- ordered MgTe₀.₂₅Se₀.₇₅ (Pmn2₁): r²SCAN+rVV10 energy of formation -1.34 eV/atom
- CdIn₄Sb₄Se (R3m): r2SCAN meta-GGA energy of formation -0.33 eV/atom
- ordered Mg₀.₇₅Zn₀.₂₅Se (P4̄3m): r2SCAN meta-GGA energy of formation -1.30 eV/atom
- Sr₂Au₁₇ (R3̄m): r²SCAN+rVV10 energy of formation -0.28 eV/atom
- ThCr2Si2-type SrCo₂Si₂: DFT (PBEsol) energy of formation -0.58 eV/atom
- Ti₃Mo₃B₄ (Amm2): r2SCAN meta-GGA energy of formation -0.72 eV/atom
- MgBeSn₂P₄ (I4̄): HSE06 hybrid DFT energy of formation -0.31 eV/atom
- Ba₂MnRuO₆ (R3̄m): r2SCAN meta-GGA energy of formation -2.33 eV/atom
- MgFeTi₄O₁₀ (Amm2): r²SCAN+U energy of formation -3.06 eV/atom
- CsSmSe₂ (R3̄m): r²SCAN+rVV10 energy of formation -2.04 eV/atom
- CaAg2Zn3 (P6/mmm): r2SCAN meta-GGA energy of formation -0.24 eV/atom
- CdAlSbS (R3m): r²SCAN+rVV10 energy of formation -0.56 eV/atom
- K₃AuTe (Cmcm): r2SCAN meta-GGA energy of formation -0.83 eV/atom
- ordered Sb₂Se₂.₆₂₅S₀.₃₇₅ (P1̄): r²SCAN+rVV10 energy of formation -0.29 eV/atom
- Sr₂Ca₂Al₁₅ (R3̄m): r2SCAN meta-GGA energy of formation -0.14 eV/atom
- La4Nd4O7S4 (Cm): r2SCAN meta-GGA energy of formation -3.26 eV/atom
- MgAl₂S₄ (R3̄m): r2SCAN meta-GGA energy of formation -1.37 eV/atom
- Sc₂PS (R3̄m): r2SCAN meta-GGA energy of formation -1.97 eV/atom
- AgInTeSe (I212121): r²SCAN+rVV10 energy of formation -0.40 eV/atom
- InSb₃Te₆ (R3m): r²SCAN+rVV10 energy of formation -0.20 eV/atom
- Ag₂CdSiTe₄ (I4̄2m): r2SCAN meta-GGA energy of formation -0.22 eV/atom
- Ti₅Nb (Cm): DFT (PBEsol) energy of formation 0.05 eV/atom
- Ti₃PtN (R3̄c): r2SCAN meta-GGA energy of formation -1.36 eV/atom
- Ag₂CdGeSe₄ (I4̄): r²SCAN+rVV10 energy of formation -0.34 eV/atom